Simulation summary

Li3SbS3Te in R3m by SevenNet-0 (machine-learned potential) → bulk modulus 10 GPa
Ti2NiAu in P4mm by HSEsol → bulk modulus 173 GPa